compound  system  functional  remark  energy of the molecule beside the bond before it reacts (relative to the free gas and the empty glass) [eV]
amorphous hydrogenated silicon-rich nitride (SiN:H) with 13 atomic percent hydrogen (simulation cell Si52N56H16)  reaction Si-Si + H2O → Si-OH + H-Si of one molecule with one Si-Si bond, cleaving one typical 2.58 Å bond, attacked Si center with 3 N and 1 Si ligands, leaving Si with 3 N and 1 Si, angles to the bond at the leaving atom 100°, 117° and 123°  r2SCAN on r2SCAN+rVV10 geometries  not checked against measurements; the glass is a bond-switching model  0.45
Si40C44H60 model of a-SiC:H at 42 at% H  reaction Si-CH3 + H2O → Si-OH + CH4 of one molecule with one Si-CH3 bond, for cleavage of one typical Si–C bond of length 1.88 Å, Si center bound to 4 C, departing C bound to 3 H and 1 Si, angles at C of 106°, 108° and 120° to the bond  r2SCAN on r2SCAN+rVV10 geometries  not checked against measurements; the glass is a bond-switching model  -0.07
amorphous carbon-doped silicon oxide (SiCOH) with a methyl/Si molar ratio of two thirds (represented by Si27C18O45H54)  reaction Si-CH3 + H2 → Si-H + CH4 of one molecule with one Si-CH3 bond, one site picked for a low-lying product, d(Si–C) = 1.84 Å, attacked Si bound to 3 O + 1 C, leaving C to 3 H + 1 Si, ∠Si–C–X = 107°, 112°, 113°  PBE0-D3(BJ) on r2SCAN+rVV10 geometries  not checked against measurements; the glass is a bond-switching model  -0.02
organosilica glass (SiCOH) with equimolar CH3 and Si (model composition Si22C22O33H66)  reaction Si-O + HF → Si-F + H-O of one molecule with one Si-O bond, site selected for a low-energy activated complex, Si–O distance 1.64 Å, first shell of 2 O and 2 C for the attacked Si and 2 Si for the leaving O, Si–O–Si = 137°  PBE0-D3(BJ) on r2SCAN+rVV10 geometries  not checked against measurements; the glass is a bond-switching model  -0.43
hydrogen-free a-SiOC containing 9 at.% carbon (Si42C10O64 cell)  reaction Si-O + HCl → Si-Cl + H-O of one molecule with one Si-O bond, site selected for a low-energy activated complex, Si–O distance 1.65 Å, first shell of 3 O and 1 C for the attacked Si and 2 Si for the leaving O, Si–O–Si = 92°  r2SCAN on r2SCAN+rVV10 geometries  not checked against measurements; the glass is a bond-switching model  -0.31
hydrogenated amorphous silicon nitride (a-SiN:H, 20 at.% H, Si44N62H26 supercell)  reaction Si-H + HF → Si-F + H2 of one molecule with one Si-H bond, for one representative 1.47 Å bond, attacked Si with Si–H 1.47 Å and Si–N 1.74, 1.75 and 1.77 Å, leaving H bonded to 1 Si  rev-vdW-DF2 on r2SCAN+rVV10 geometries  not checked against measurements; the glass is a bond-switching model  -0.71
HfAl2O5 glass  reaction Hf-O + H2O → Hf-OH + H-O of one molecule with one Hf-O bond, one Hf–O bond (2.07 Å, chosen for a low saddle-point energy), Hf under attack 7-fold coordinated by O, leaving O shared by 2 Al and 1 Hf at 103° and 104° to the bond  r2SCAN+rVV10  not checked against measurements; a learned potential made the glass; other bonds change too; the search is unsure in glasses with a metal; includes a lasting rearrangement of the glass  -0.43
amorphous SiOCN with 11% H (modelled as Si40O40N18C10H14)  reaction Si-C + HF → Si-F + H-C of one molecule with one Si-C bond, at one 1.98 Å bond picked for a low transition state, with the attacked Si bonded to 2 O, 1 N and 1 C, and the leaving C to 2 H and 2 Si at angles of 97°, 109° and 140° to the bond  r2SCAN on r2SCAN+rVV10 geometries  not checked against measurements; the glass is a bond-switching model  -0.46
FSG (SiOF) with 7 at.% F (modeled as Si36F8O68)  reaction Si-O + HF → Si-F + H-O of one molecule with one Si-O bond, cleavage of one 1.62 Å bond selected for a low-lying TS, attacked Si coordinated to 1 F and 3 O, departing O to 2 Si, bond angle 122° at that O  rev-vdW-DF2 on r2SCAN+rVV10 geometries  not checked against measurements; the glass is a bond-switching model  -0.32
hydrogenated amorphous silicon carbonitride (SiCN:H) with 39% H (modelled as Si36N22C28H54)  reaction Si-H + CH3OH → Si-OCH3 + H2 of one molecule with one Si-H bond, at one 1.49 Å bond picked for a low product, with the attacked Si bonded to 1 H, 1 N and 2 C, and the leaving H to 1 Si  r2SCAN+rVV10  not checked against measurements; the glass is a bond-switching model  -0.59
amorphous SiOₓ with x = 1.75 (modelled as Si40O70)  reaction Si-Si + HF → Si-F + H-Si of one molecule with one Si-Si bond, at one 2.29 Å bond picked for a low transition state, with the attacked Si bonded to 3 O and 1 Si, and the leaving Si to 3 O and 1 Si at angles of 100°, 109° and 120° to the bond  r2SCAN+rVV10  not checked against measurements; the glass is a bond-switching model  0.08
organosilicate glass (SiCOH) with CH3/Si = 1/3 (Si30C10O55H30 model)  reaction Si-CH3 + HCl → Si-Cl + CH4 of one molecule with one Si-CH3 bond, one bond chosen for a low TS, 1.84 Å long, coordination 3 O + 1 C at the attacked Si and 3 H + 1 Si at the leaving C, angles to the bond at that C 111°, 111°, 111°  r2SCAN+rVV10  not checked against measurements; the glass is a bond-switching model  -0.46
Si2N2O glass  reaction Si-N + H2 → Si-H + H-N of one molecule with one Si-N bond, one typical site, r(Si–N) = 1.69 Å, CN of attacked Si = 1 O + 3 N, CN of leaving N = 3 Si, θ(Si–N–Si) = 90°, 156° from the reacting bond  rev-vdW-DF2 on r2SCAN+rVV10 geometries  not checked against measurements; a learned potential made the glass  0.34
Si28B6P4O75 glass (a borophosphosilicate with Si, B and P in the atomic proportions 14:3:2)  reaction Si-O + H2 → Si-H + H-O of one molecule with one Si-O bond, for one representative 1.62 Å Si–O bond, attacked Si coordinated by 4 O, leaving O by 2 Si, Si–O–Si angle 136°  PBE0-D3(BJ) on r2SCAN+rVV10 geometries  not checked against measurements; the glass is a bond-switching model  0.18
SiO2 glass  reaction Si-O + HBr → Si-Br + H-O of one molecule with one Si-O bond, for one representative 1.6 Å Si–O bond, attacked Si coordinated by 4 O, leaving O by 2 Si, Si–O–Si angle 165°  r2SCAN+rVV10  not checked against measurements; a learned potential made the glass  -0.45
Si3N4 glass  reaction Si-N + H2S → Si-SH + H-N of one molecule with one Si-N bond, for one representative 1.65 Å Si–N bond, attacked Si coordinated by 4 N, leaving N by 2 Si, Si–N–Si angle 129°  r2SCAN+rVV10  not checked against measurements; a learned potential made the glass  4.01
a-Si:H with 10 at.% H (H12Si108 model)  reaction Si-H + H2 → Si-H + H2 of one molecule with one Si-H bond, at one 1.49 Å bond picked as typical, with the attacked Si bonded to 1 H and 3 Si, and the leaving H to 1 Si  r2SCAN on r2SCAN+rVV10 geometries  not checked against measurements; a learned potential made the glass; some cells of the glass have a lower form  0.32
Hf2Si2O5N2 glass  reaction Hf-O + H2O → Hf-OH + H-O of one molecule with one Hf-O bond, attack at the Hf of one HfO6 unit, 1.96 Å bond picked for low final-state energy, leaving O shared by 2 Hf with a bridging angle of 147°  r2SCAN on r2SCAN+rVV10 geometries  not checked against measurements; a learned potential made the glass; other bonds change too; the search is unsure in glasses with a metal  -1.55
OSG (SiCOH) with a Si-CH2-Si to Si-O-Si ratio of 1:3 (Si32C16O48H32 cell)  reaction Si-C + HCl → Si-Cl + H-C of one molecule with one Si-C bond, a single typical 1.86 Å bond between the attacked Si (bound to 2 O, 2 C) and the leaving C (bound to 2 H, 2 Si, angles to the bond 107°, 110°, 115°)  r2SCAN on r2SCAN+rVV10 geometries  not checked against measurements; the glass is a bond-switching model  0.31
Si36O75H6 model of amorphous SiO2 with a 1:6 OH-to-Si ratio  reaction Si-OH + NH3 → Si-NH2 + H2O of one molecule with one Si-OH bond, local geometry of one 1.61 Å bond selected for an energetically low transition state: target Si linked to 4 O, outgoing O to 1 H and 1 Si at 131° relative to the reacting bond  r2SCAN on r2SCAN+rVV10 geometries  not checked against measurements; the glass is a bond-switching model  -0.12
phosphosilicate glass (PSG) with P:Si = 1:8 (Si32P4O74 model)  reaction Si-O + HCl → Si-Cl + H-O of one molecule with one Si-O bond, for one representative 1.63 Å Si–O bond, attacked Si coordinated by 4 O, leaving O by 2 Si, Si–O–Si angle 156°  rev-vdW-DF2 on r2SCAN+rVV10 geometries  not checked against measurements; the glass is a bond-switching model  -0.44
amorphous SiBCN with 8% H (modelled as Si28B24N54C8H10)  reaction Si-N + H2O → Si-OH + H-N of one molecule with one Si-N bond, at one 1.74 Å bond picked as typical, with the attacked Si bonded to 4 N, and the leaving N to 1 B and 2 Si at angles of 116° and 121° to the bond  r2SCAN+rVV10  not checked against measurements; the glass is a bond-switching model; other bonds change too; this glass's gap and easiest reactions may be those of defects  0.11